Computed values

H_i point defect near the interface of a-HfO2 on a-InGaZnO4, d = 1.0 Å from interface 2 into a-InGaZnO4, bonding: 1 O (q = +1), 1 Hf + 1 In (q = -1) / TASK (remark: one site in one model; shallow levels aren't counted) / equilibrium charge state over the entire bandgap of amorphous InGaZnO4: 1 e
an O vacancy with added Cl near the interface of amorphous SiO2 on amorphous InGaZnO4 (model 2), 1.7 Å into the amorphous SiO2 from interface 1 / r2SCAN meta-GGA (remark: one site in one model; shallow levels aren't counted; a nearby site is lower; a lower state of another sort isn't counted) / equilibrium charge state over the entire bandgap of amorphous InGaZnO4: 1 e
In-on-Al substitutional defect near the amorphous Al2O3/amorphous InGaZnO4 heterointerface, at a depth of 5.1 Å in amorphous Al2O3 from interface 1, 5-fold coordinated by O / r2SCAN meta-GGA (remark: one site in one model; shallow levels aren't counted) / equilibrium charge state over the entire bandgap of amorphous InGaZnO4: 0.00 e